DFT results

wurtzite GaN [P63mc], Sn on Ga's site next to interstitial N, charge 0 by DFT (r2SCAN) (remark: such values missed their lab check) -> N 1s initial-state CLS (binding-energy scale, perfect-crystal reference) of one atom at a distance of 1.0 Å from the defect centre -0.47 eV, N 1s initial-state CLS (binding-energy scale, perfect-crystal reference) of one atom at a distance of 1.5 Å from the defect centre -0.47 eV, N 1s initial-state CLS (binding-energy scale, perfect-crystal reference) of one atom at a distance of 2.4 Å from the defect centre 0.23 eV, N 1s initial-state CLS (binding-energy scale, perfect-crystal reference) of one atom at a distance of 2.5 Å from the defect centre 0.25 eV, N 1s initial-state CLS (binding-energy scale, perfect-crystal reference) of one atom at a distance of 2.9 Å from the defect centre 0.23 eV, N 1s initial-state CLS (binding-energy scale, perfect-crystal reference) of one atom at a distance of 3.1 Å from the defect centre -0.26 eV
β-Si3N4 [P63/m], C on N's site next to Ge on Si's site, charge +1, on the N site with 3 Si at 1.73 Å by DFT (r2SCAN) (remark: such values missed their lab check) -> N 1s initial-state CLS (binding-energy scale, perfect-crystal reference) of one atom at a distance of 2.9 Å from the defect centre 0.49 eV, N 1s initial-state CLS (binding-energy scale, perfect-crystal reference) of one atom at a distance of 3.1 Å from the defect centre 0.39 eV, N 1s initial-state CLS (binding-energy scale, perfect-crystal reference) of one atom at a distance of 3.2 Å from the defect centre 0.73 eV, Si 2p binding energy shift from the defect-free crystal in the initial-state approximation, for one atom 3.4 Å from the defect centre (lower value of 2 site types at this distance) 0.40 eV, initial-state chemical shift of the silicon 2p binding energy, referenced to the perfect lattice, for the atom with the higher value of 2 distinct kinds lying 3.4 Å from the centre of the defect 0.95 eV, Si 2p initial-state CLS (binding-energy scale, perfect-crystal reference) of one atom at a distance of 3.5 Å from the defect centre 0.95 eV
AlN, Al self-interstitial, charge state -1 by DFT (r2SCAN) (remark: such values missed their lab check) -> N 1s initial-state CLS (binding-energy scale, perfect-crystal reference) of one atom at a distance of 1.8 Å from the defect centre -0.68 eV, N 1s binding energy shift from the defect-free crystal in the initial-state approximation, for one atom 2.5 Å from the defect centre (lower value of 2 site types at this distance) -0.73 eV, initial-state chemical shift of the nitrogen 1s binding energy, referenced to the perfect lattice, for the atom with the higher value of 2 distinct kinds lying 2.5 Å from the centre of the defect -0.66 eV, initial-state EB(defective) − EB(pristine) for N 1s, averaged over 2 atoms 2.9 Å from the defect center -0.56 eV, initial-state EB(defective) − EB(pristine) for N 1s, averaged over 2 atoms 3.2 Å from the defect center -0.09 eV, N 1s initial-state CLS (binding-energy scale, perfect-crystal reference) of one atom at a distance of 3.4 Å from the defect centre -0.95 eV
BN [F-43m], Zn on B's site, charge -1 by DFT (r2SCAN) (remark: such values missed their lab check) -> initial-state EB(defective) − EB(pristine) for N 1s, averaged over 4 atoms 1.8 Å from the defect center -1.79 eV
orthorhombic Si2N2O [Cmc2_1], complex formed by an O vacancy and a F dopant on an O site, charge state -1 by DFT (r2SCAN) (remark: such values missed their lab check) -> N 1s initial-state CLS (binding-energy scale, perfect-crystal reference) of one atom at a distance of 3.1 Å from the defect centre -0.46 eV, N 1s initial-state CLS (binding-energy scale, perfect-crystal reference) of one atom at a distance of 4.3 Å from the defect centre -0.39 eV, N 1s initial-state CLS (binding-energy scale, perfect-crystal reference) of one atom at a distance of 4.4 Å from the defect centre -0.65 eV, N 1s initial-state CLS (binding-energy scale, perfect-crystal reference) of one atom at a distance of 4.5 Å from the defect centre -0.34 eV, O 1s initial-state CLS (binding-energy scale, perfect-crystal reference) of one atom at a distance of 4.7 Å from the defect centre -0.68 eV